silicon, indium–lithium complex (In_Si–Li_i), most stable configuration of each charge state
functional: DD-r2SCAN
relaxation volume (charge 0): 16.8 Å³
slope of the formation energy with tensile biaxial strain in the (001) plane (charge 0): -131 meV/%
slope of the formation energy with tensile strain under uniaxial stress along [110] (charge 0, minimum over orientations): -70 meV/%
slope of the formation energy with tensile strain under uniaxial stress along [110] (charge 0, maximum over orientations): -53 meV/%

4H-silicon carbide, hydrogen–nitrogen complex (H_i–N_i), most stable configuration of each charge state
functional: DD-r2SCAN
remark: not checked against measurements
relaxation volume (charge +1, Fermi level at the valence band top): 11.9 Å³
relaxation volume (charge +1, Fermi level at the conduction band bottom): 12.4 Å³
slope of the formation energy with tensile biaxial strain in the (001) plane (charge +1, Fermi level at the valence band top): -368 meV/%
slope of the formation energy with tensile strain under uniaxial stress along [100] (charge +1, Fermi level at the valence band top, minimum over orientations): -188 meV/%
slope of the formation energy with tensile strain under uniaxial stress along [100] (charge +1, Fermi level at the valence band top, maximum over orientations): -65 meV/%

hafnium oxide (space group Pca21), interstitial silicon atom, in the lowest-energy configuration along its migration path
functional: DFT (PBEsol)
remark: a rival form or path lies close; not checked against measurements
relaxation volume (charge +4, Fermi level at the valence band top): 16.2 Å³
relaxation volume (charge +4, Fermi level at the conduction band bottom): 23.6 Å³

alpha-Al2O3 (space group R-3c), interstitial H, in its lowest form at each charge
functional: r2SCAN meta-GGA
remark: not checked against measurements
relaxation volume (charge -1, Fermi level at the valence band top): 5.3 Å³
relaxation volume (charge -1, Fermi level at the conduction band bottom): -2.7 Å³
slope of the formation energy with tensile biaxial strain in the (001) plane (charge -1, Fermi level at the valence band top): -362 meV/%
slope of the formation energy with tensile strain under uniaxial stress along [100] (charge -1, Fermi level at the valence band top): -128 meV/%

aluminum nitride, substitutional carbon on the aluminum site, most stable configuration of each charge state
functional: HSE06 hybrid DFT
remark: not checked against measurements
relaxation volume (charge 0): -6.4 Å³
slope of the formation energy with tensile biaxial strain in the (001) plane (charge 0): 63 meV/%
slope of the formation energy with tensile strain under uniaxial stress along [100] (charge 0, minimum over orientations): -22 meV/%
slope of the formation energy with tensile strain under uniaxial stress along [100] (charge 0, maximum over orientations): 111 meV/%

monoclinic ZrO2 (space group P21/c), interstitial Ga, in the lowest form on its migration path
functional: HSE06 hybrid DFT
remark: a rival form or path lies close; not checked against measurements
relaxation volume (charge +1, Fermi level at the valence band top): 12.1 Å³
relaxation volume (charge +1, Fermi level at the conduction band bottom): 11.6 Å³